Calculated properties

Li2CdSiSe4 (I-4, tetragonal), biaxially strained by +2.4% in the (001) plane by DFT (PBEsol) => harmonic average of the effective mass of holes over crystal directions 0.798 m_e, strain energy 2.456 meV/atom, half-trace of the in-plane stress tensor (compression negative) 0.688 GPa
Na2HgO2 (I4/mmm, tetragonal) by GLLB-SC (remark: doubtful) => harmonic average of the effective mass of holes over crystal directions 2.295 m_e